Calculated properties

H₂O₂ on the siloxane-terminated α-quartz SiO₂(0001) surface, adsorbed without dissociation, 0.70/nm² by r2SCAN+rVV10 (remark: not checked against measurements) → adsorption energy (negative if bound) -0.30 eV
Si(100)-(2×1), with one Cl on each dimer atom, reaction Cl* + SiMe3(NMe2) → NMe2* + SiMe3Cl (SiMe3(NMe2) = (dimethylamino)trimethylsilane), 1.18 nm² cell by r2SCAN+rVV10 → N-Si distance of the bond formed in the reaction, in the product geometry 1.71 Å